1. aqueous Sn(OH)3-OSn(OH)3 + H2O2 reaction (Sn–O cleaved, etchant O–O bond preserved, SnO2 cluster model), 3 further explicit waters, etchant at 1 mol/L, a path on which the metal first binds the new group: ωB97M-V/SMD//B3LYP-D4 (remark: this method missed its lab check; includes the metal's uptake of water; the metal may hold too few waters; forms with a further bridge, which can be much lower, were left out) electronic energy ΔE of the second TS (transfer of H) measured from the separated reactants -149.2 kJ/mol, electronic energy change from separated reactants to the second intermediate, in which the metal has gained a ligand other than water and the bond is still intact -165.3 kJ/mol, electronic energy ΔE of the product complex referenced to the free reactants -131.1 kJ/mol
2. the aqueous oxidation of the Ga-N bond of GaCl2(H2O)-NH2 (a cluster model of GaN) by Br2, 3 further explicit waters, etchant at 1 mol/L, multistep oxidation: ωB97M-V/SMD//B3LYP-D4 (remark: this method missed its lab check; the vibrations don't confirm a saddle; includes the metal's uptake of water; the metal may hold too few waters) electronic energy of TS2 (Br–Br bond cleavage) relative to separated reactants -18.9 kJ/mol, electronic energy of the fourth saddle point (Ga–N dissociation step) relative to the separated-reactant asymptote -22.6 kJ/mol